Within vdW-DF-C09, rhombohedral BiCsS2 (space group R-3m, no. 166) is found to have a harmonic mean of the directional hole effective masses of 0.693 m₀.

K2Li3I5 (space group C2/m) was studied in DFT-PBEsol, where its harmonic mean of the directional hole effective masses equals 0.870 m₀, its Hill-averaged shear modulus GH equals 6.79 GPa, its E_VRH equals 17.47 GPa, its Poisson's ratio νH in the Hill approximation equals 0.287 and its vL (polycrystal) equals 2.493 km s⁻¹.

tetragonal PtCa2Se (space group P4/mmm, no. 123) was studied in GLLB-SC, where its harmonic mean of the directional hole effective masses equals 0.602 m₀.

Within DFT (LDA), trigonal PbInScCl6 (space group P312, no. 149) (remark: doubtful: it relaxed to a cell whose proportions differ from the given one's by over 8%) is found to have a harmonic mean of the directional hole effective masses of 1.791 m₀, a Hill-averaged shear modulus GH of 5.24 GPa, an E_VRH of 14.66 GPa, a C11 of 42.14 GPa and a C12 of 34.29 GPa.